Calculated properties

Formula & Space group & Case & Functional & Remark & Cleaving energy [J/m^2] \\
\hline
2H-SnS2 & P-3m1 & sheet, 1 layer & PET-OMat-S+D3(BJ) (machine-learned potential) & - & 0.31 \\
orthorhombic chromous iodide & - & 2D form, 1-layer & PET-OMat-S+D3(BJ) (machine-learned potential) & - & 0.26 \\
3R-MoS2 & R3m & sheet, 2 layers & PBE+D3(BJ) & - & 0.55 \\
Y$_{2}$GeI$_{2}$ & R$\bar{3}$m & 2D form, 1-layer & PBE+D3(BJ) & - & 0.26 \\
GeBiSbSe$_{4}$ & R3m & 2D form, 2L & DFT (LDA) & - & 0.42 \\
LuLaTe$_{6}$ & Amm2 & 2D form, 1-layer & PBE+D3(BJ) & doubtful & 0.45 \\
2H-VTe2 & P63/mmc & sheet, 2 layers & DFT (LDA) & doubtful: it includes the strain energy of another functional's geometry & 0.31 \\
Cu2Bi2Al2S3Cl8 & P63/m & sheet, 2 layers & PBE+D3(BJ) & - & 0.24 \\
diantimony tritelluride & R$\bar{3}$m & 2D form, 3L & PET-OMat-S+D3(BJ) (machine-learned potential) & - & 0.38 \\
boron monophosphide & P6$_{3}$/mmc & 2D form, 3L & DFT (LDA) & - & 0.19 \\
Sn$_{2}$PtSSe$_{5}$ & Cm & 2D form, 1-layer & SevenNet-l3i5+D3(BJ) (machine-learned potential) & - & 0.42 \\
Bi2InSbTe6 & Cm & sheet, 2 layers & PBE+D3(BJ) & - & 0.46 \\